Compound & Space group & Case & Theory & Remark & net magnetic moment μ [μB per atom] & measured \\
\hline
V$_{2}$O$_{2}$Te & I4$_{1}$md, #109 & - & PBEsol & - & 0.56 & - \\
cubic LaCoO$_{3}$ & - & at 10 GPa & PBEsol & doubtful & 0.29 & LaCoO3 (perovskite, pseudocubic): saturation moment per atom = 0.7 μB (10 K, per Co, at 25 kOe in plane; epitaxial film, tensile-strained on SrTiO3/Si(100), SQUID magnetometry) \\